Calculated properties

- Sn2Bi (Fmmm): r²SCAN+rVV10 unscreened plasma energy of free electrons 7.73 eV, least unscreened plasma energy over polarisations 6.90 eV, lowest plasmon 4.95 eV, width of clear window above plasmon 0.00 eV, plasmonic quality −ε1/ε2 at 633 nm 1.9, sunlight absorbed by an opaque piece 13 %
- Ti3C2S (P63/mmc): r²SCAN states at the Fermi level 0.22 per eV per atom
- TiVP2 (P-3m1): r²SCAN (remark: metallic, and in good metals electrons carry most of the heat) bulk over shear modulus 1.40, longitudinal sound speed 7.46 km/s, transverse sound speed 4.51 km/s, mean sound speed 4.98 km/s, Debye temperature 600 K, minimum lattice thermal conductivity 1.5 W/(m K)
- MnPdAsO6 (C2/c): r²SCAN+U mean electron effective mass 1.40 electron masses
- EuAl3(BO3)4 (C2): r²SCAN shifted to the HSE06 gap onset of direct absorption at 1 per μm 2.98 eV, computed onset above band gap 0.05 eV, onset of direct absorption at 10 per μm 3.00 eV, direct absorption at 589 nm 0.00 per μm, efficiency of an ideal solar cell 0.5 μm thick by direct absorption 4.8 %
- Mg6MnVO8 (P4/mmm): r²SCAN+U hole mass (in the ab plane) 3.1 m_e
- Cs2RbVF6 (R-3m): r²SCAN+U computed band gap 1.87 eV
- Cu2AgZn8 (C2/m): r²SCAN absorption of a small sphere in water (400 to 700 nm) 10 μm²/μm³, absorption of a small sphere in water (700 to 1350 nm) 2.5 μm²/μm³